DFT results

[r2SCAN+rVV10//rev-vdW-DF2] CH3N(CH3)CH2CHN(CH3)CH3* + O* -> CH3N(CH3)CH2CN(CH3)CH3* + OH* on Ni (111) (remark: not checked against measurements): reaction energy for separately adsorbed reactants and products = -0.22 eV
[DFT-r2SCAN] 3C-SiC [F-43m], Zn on C's site (remark: this charge state isn't settled): r_min(Zn–Si), charge state q = +2 = 2.19 Å, displacement of Zn from the lattice site in charge state +2 = 0.14 Å, r_min(Zn–Si), charge state q = +1 = 2.18 Å, displacement of Zn from the lattice site in charge state +1 = 0.00 Å, r_min(Zn–Si), charge state q = 0 = 2.13 Å, displacement of Zn from the lattice site in charge state 0 = 0.05 Å
[ωB97M-V/SMD//B3LYP-D4] second transition state in the aqueous oxidation of the Si-H bond of Si(SiH3)(PH2)(OH)-H (a cluster model of silicon with phosphorus) by peracetic acid, 3 further explicit waters, etchant at 1 mol/L, multistep oxidation; at this point: H-O forms, Si-H breaks, O-O breaks and H transfer: Si-H Wiberg bond order (bond to the leaving group) = 0.63, intrinsic atomic orbital (IAO) charge on the Si center = 1.01 e, charge of the departing H atom in the intrinsic atomic orbital basis = -0.12 e
[r2SCAN+rVV10] substrate-free ultrathin HfO2 film (polar orthorhombic Pmn21 parent phase, (110) orientation, 5 cation layers), indexed with a = 3.4 Å, b = 5.1 Å, c = 3.8 Å, clean slab biaxially strained by +1.5% (remark: not checked against measurements): surface formation energy (mean of both faces, relative to the equally strained crystal) = 1.74 J m⁻², total energy referenced to the zero-strain bulk monoclinic phase (space group P21/c) = 649.9 meV per cation, total energy of the uncleaved crystal at matching strain relative to that of undeformed monoclinic bulk (space group P21/c) = 127.0 meV per cation, magnitude of the vacuum potential step across the slab = 0.01 eV
[r2SCAN ΔSCF] a-InGaZnO (In:Ga:Zn = 3:1:2), Zn atom (neighbours O at 1.94, 1.98, 1.99 and 2.14 Å; nearest metal Zn at 2.78 Å; 3.58 Å from the defect) at an O vacancy (charge +2; the missing O was bonded to 1 In, 1 Ga and 2 Zn; nearest metals Ga at 1.9 Å, In at 2.4 Å, Zn at 2.4 Å, Zn at 2.9 Å and Zn at 3.0 Å) (remark: not checked against measurements; a learned potential made the glass; includes a lasting rearrangement of the glass; without the cell's charged background, about 0.2 eV higher per unit of positive charge): ΔBE(Zn 2p) relative to the Zn mean in the defect-free film = 0.45 eV
[scalar-relativistic Hartree-Fock] an isolated pair of neutral Ne and Pt atoms, lowest electronic state found, relative to the separate atoms (remark: not checked against measurements; lacks spin-orbit coupling, which matters here): interatomic potential at 0.9 Å = 141.5 eV, interatomic potential at 1 Å = 89.22 eV, interatomic potential at 1.1 Å = 55.98 eV, interatomic potential at 1.2 Å = 34.98 eV, interatomic potential at 1.3 Å = 21.90 eV, interatomic potential at 1.4 Å = 13.88 eV
[ωB97M-V//ωB97X-D3(BJ)] gas-phase dissociative ionization e⁻ + MoCl3(PMe3) → MoCl2(PMe3)⁺ + Cl + 2 e⁻ (remark: not checked against measurements; a ground state's spin is unsure): 0 K thermochemical limit for the reaction = 10.50 eV
[PBEsol ΔSCF on HSE06 geometries] SiO2 on Si0.5Ge0.5(001) strained to Si, O atom (bonded to 2 Si at 1.61 to 1.67 Å with an angle of 134°; 3.0 Å from the defect's centre; 1.4 Å into the amorphous SiO2 from the interface) at a Si dangling bond (backed by two Si and one Ge, a centre of the Pb family) with B in place of the Si (charge -1; spin moment 1 μB; 1.1 Å into the Si0.5Ge0.5 from the interface) in a stack (remark: atoms' shifts narrowly missed their lab check; one small model of the interface; the alloy is an ordered stand-in; the mean of any spin-split line): E_B − ⟨E_B⟩ for O 1s (average taken inside the amorphous SiO2 without the defect) = -1.33 eV
[rev-vdW-DF2//r2SCAN+rVV10] NMe3 adsorbed on amorphous SiO2 with 4.1 Si-CH3 per nm², coverage 0.69 per nm², intact (remark: not checked against measurements; one small patch, and a learned potential made the glass): adsorption energy (negative if bound) = -0.49 eV
[RPBE//rev-vdW-DF2] an adlayer of OH on Si-terminated NiSi2(111), 1.15 nm² cell (remark: not checked against measurements; the surface itself rearranges): mean formation energy per adsorbate at 9.5 per nm², against H2O(g) and H2(g) = -0.67 eV, mean formation energy per adsorbate at 11.3 per nm², against H2O(g) and H2(g) = -0.62 eV
[PBE0-D3(BJ)//ωB97X-D3(BJ)] gas-phase dissociation Zr(NMe2) → Zr + NMe2 (remark: not checked against measurements; a ground state's spin is unsure; an atom's spin-orbit lowering may be too small): bond strength (BDE, 0 K) = 3.51 eV
[LAK on r2SCAN geometries] a-InGaZnO (In:Ga:Zn = 1:2:1), In atom (neighbours O at 2.13, 2.14, 2.17, 2.22 and 2.24 Å; nearest metal Zn at 3.18 Å; 2.02 Å from the defect) at an O vacancy (charge +2; the missing O was bonded to 2 In and 1 Ga; nearest metals Ga at 2.0 Å, In at 2.0 Å, In at 2.9 Å, In at 3.4 Å and Ga at 3.5 Å) (remark: such values missed their lab check, which had only other elements; a learned potential made the glass; includes a lasting rearrangement of the glass): ¹¹⁵In quadrupole coupling C_Q (eQV_zz/h) = -154 MHz, η_Q = 0.71
[RPBE] single Ir adatom on a pseudomorphic Ir monolayer on Cu(111) (remark: not checked against measurements; the adatom is partly embedded, or the surface buckles under it; the added element's arrangement is assumed): adatom migration barrier for hopping in the most favourable direction = 0.378 eV
[RPBE//rev-vdW-DF2] CH3 adsorbed on Rh(111) already carrying 4.0 CH adsorbates per square nanometre, in-plane cell area 1.01 nm² (remark: the same calculation in rev-vdW-DF2 missed its lab check on clean surfaces): adsorption energy E_ads (negative = bound) = -1.51 eV, adsorption energy difference from the bare surface (positive if weaker) = -0.10 eV
[HSE06 on r2SCAN geometries] extra Ca atom in ordinary-density amorphous SiO2 built by bond switching, charge state q = 0, lowest-energy site per supercell, averaged over supercells (remark: not checked against measurements; the glass is a bond-switching model): E_sol vs. isolated Ca atom = -2.23 eV
[ωB97X-D3(BJ)] gaseous TiCl3(NMe2), name: trichloro(dimethylamido)titanium: shortest distance from the central titanium atom to a ligand chlorine atom = 2.184 Å, longest Ti–Cl distance from the central atom to a ligand = 2.202 Å, internuclear separation R(Ti–N) = 1.813 Å, smallest angle between two Ti–Cl bonds at the same Ti atom = 110 deg, θ_max(Cl–Ti–Cl) = 112 deg, θ(Cl–Ti–N) = 108 deg
[BEEF-vdW on rescaled rev-vdW-DF2 geometries] Mg substituting for one Si atom in the topmost atomic layer of Si-terminated C54 TiSi2(111), lattice constants ordered a < b < c, magnesium displaced from the site upon relaxation (remark: the same calculation in rev-vdW-DF2 missed its lab check on pure metals; the clean surface is partly reconstructed): E_sub (Mg replacing Si, solid Mg and Si as references) = 0.28 eV, energy change on moving the impurity to this site from an equivalent site 4.4 Å below the surface = -1.14 eV
[scalar-relativistic Hartree-Fock] isolated neutral H–O atom pair, lowest-energy state found, with respect to the isolated atoms (remark: not checked against measurements): interatomic potential at 0.25 Å = 148.7 eV, interatomic potential at 0.3 Å = 97.71 eV, interatomic potential at 0.35 Å = 64.73 eV, interatomic potential at 0.4 Å = 42.82 eV, interatomic potential at 0.45 Å = 27.99 eV, interatomic potential at 0.5 Å = 17.84 eV
[HSE06 (relaxed in HSE06)] amorphous indium zinc oxide (In:Zn = 1:5 in atomic ratio) with interstitial oxygen, mean of the values at the individual sites (remark: a learned potential made the glass; not checked against measurements, and a related check on crystals missed): effective correlation energy U = -0.83 eV
[r2SCAN+rVV10] clean p(2×2)-reconstructed Ge(100) surface with asymmetric (buckled) dimers after uptake of 9.4 Br atoms/nm², surface area of 1.28 nm² per cell (remark: a rebuilt layer, which a real surface needn't reach; this method missed its lab check on level shifts): shift of the vacuum level from the unmodified surface, relative to the potential deep in the slab = 1.20 eV
[HSE06 on r2SCAN geometries] a-InGaZnO (In:Ga:Zn = 4:2:3), O atom (bonded to 2 In and 2 Zn; 3.19 Å from the defect) at an O vacancy (charge +2; the missing O was bonded to 2 In and 1 Ga; nearest metals In at 2.3 Å, In at 2.3 Å, Ga at 2.4 Å, Zn at 2.6 Å and Zn at 3.4 Å) (remark: such values missed their lab check; a learned potential made the glass): C_Q(¹⁷O) = -2.21 MHz
[ωB97X-D3(BJ)] the product complex of the gas-phase ligand exchange RhCl(PF3)2 + Si2H6 → RhH(PF3)2 + SiH3SiH2Cl, singlet: MBO(Rh–H) for the shorter additional inter-reactant bond = 0.42, Rh···H separation in the longer of the additional bonds joining the reactants = 1.76 Å, Rh–H Mayer bond order (longer extra bond linking the reactants) = 0.38, Σq_Hirshfeld (atoms of reactant 1) = 0.01 e
[PBEsol with spin–orbit coupling + Landauer transport] asymmetric 35.4° grain boundary (1 -4 1)/(-11 -4 5) (Σ27) in CsCl-type OsAl (remark: the same calculation in r2SCAN missed its lab check on pure metals' clean boundaries): areal resistance = 1.75 fΩ m², mean electron reflection probability for incidence from the (1 -4 1) grain = 68.2 %, mean electron reflection probability for incidence from the (-11 -4 5) grain = 68.4 %, Landauer G/A = 0.3893 ×10¹⁵ S/m²
[DFT-r2SCAN] added Mo atom in a-Si:H (H content 10 at.%), lowest-energy site per supercell, averaged over supercells (remark: not checked against measurements; a learned potential made the glass; charge or spin leaves the guest in some cells): (+1/+2) level relative to the valence band maximum = 0.20 eV, (0/+1) level relative to the valence band maximum = 0.39 eV
[transition-state theory on optB88-vdW//r2SCAN+rVV10 (no better than guessing on published processes)] pristine Ru(0001) compared with an amorphous Si3N4 surface carrying 4.3 NH2 and 4.3 NH groups per nm², initial uptake of bis(ethylcyclopentadienyl)ruthenium after the inhibitor 1,2,4-triazole (100 Pa; a full layer wherever it stays), precursor partial pressure 10 Pa (remark: r2SCAN+rVV10 missed its lab check on sticking probabilities; first steps on ideal surfaces, not a film's selectivity; one patch of a glass that a learned potential made; the slab has a lower form; this approach missed its lab check on selectivity; uptake on Ru(0001) is rough; uptake on Si3N4 is rough): orders of magnitude by which uptake on Ru(0001) is faster than on Si3N4 at 150 °C = 15.1, orders of magnitude by which uptake on Ru(0001) is faster than on Si3N4 at 250 °C = 12.2, orders of magnitude by which uptake on Ru(0001) is faster than on Si3N4 at 350 °C = 16.4
[DFT-r2SCAN] sphalerite-structure AlN:Sc (20.8 at.% of cations), no applied stress, one SQS realization with cell contents Al38Sc10N48: a = 4.475 Å
[DFT-r2SCAN] TiN(001)/a-SiO2/TiN(001) stack with 1.7 additional O atoms per nm² (remark: one small model of the interface): sheet density of Bader electrons gained by the electrode = -2.21 per nm²
[CCSD(T)//PBE0-D3(BJ)] gas-phase reaction AlH2Ph → AlH + C6H6 (remark: not checked against measurements): one-step activation enthalpy at 298 K = 295.9 kJ mol⁻¹
[DFT-r2SCAN] amorphous In-Zn mixed oxide with a molar In-to-Zn ratio of 1:3, Zn atom (neighbours O at 2.00, 2.04, 2.09, 2.11 and 2.37 Å; H at 1.74 Å; nearest metal Zn at 2.78 Å; 1.74 Å from the defect) at interstitial H (charge 0; as H on metal; nearest metals Zn at 1.7 Å, Zn at 1.8 Å, Zn at 2.8 Å, Zn at 2.9 Å and In at 2.9 Å) (remark: a learned potential made the glass; the structure isn't a minimum in HSE06; the isotropic part lacks core polarization; this form is never the stable one in HSE06): ⁶⁷Zn isotropic hf coupling = -43.3 MHz, principal ⁶⁷Zn hyperfine coupling constant of smallest magnitude = -27.6 MHz, principal ⁶⁷Zn HFCC (middle in magnitude) = -43.2 MHz, ⁶⁷Zn hyperfine tensor eigenvalue of greatest magnitude = -59.0 MHz
[r2SCAN-D4//ωB97X-D3(BJ)] gas-phase dissociation TiCl4(SMe2) → TiCl3(SMe2) + Cl (remark: not checked against measurements): bond strength (BDE, 0 K) = 3.60 eV
[r2SCAN on r2SCAN+rVV10 geometries] bare W(110), surface W atom (bonded to 10 W, and to O, C and Mo of the adsorbate; 0.1 Å above the adsorbate-free surface's top heavy atom) beside the adsorbed product of the step Mo(CO)6 → Mo(CO)5* + CO*, coverage 0.88 per nm² (remark: the product may have lower forms): Bader charge on W in the ground state = 0.28 e, q_Bader(W) with the core hole (hole charge included) = -0.28 e
[DFT-r2SCAN] a-InGaZnO (In:Ga:Zn = 2:1:1), In atom (with a share of the trapped electrons; neighbours O at 2.17 and 2.23 Å; nearest metal Ga at 3.01 Å; 3.64 Å from the defect) at an O vacancy holding one H (charge -1; as H on metal; the missing O was bonded to 1 In and 2 Ga; nearest metals Ga at 1.8 Å, In at 2.1 Å, Ga at 2.7 Å, In at 3.2 Å and Zn at 3.3 Å) (remark: not checked against measurements; a learned potential made the glass; it may ionize in a larger cell; metals trap two of the electrons, and in HSE06 such forms are almost never as stable as charge +1; includes a lasting rearrangement of the glass; without the cell's charged background, about 0.2 eV higher per unit of positive charge; with the core hole its sign may differ): ΔE_B(In 1s, initial state) with respect to the pristine-film In average = 0.22 eV, In 1s binding energy shift in the initial-state approximation, relative to the same atom without the defect = -0.09 eV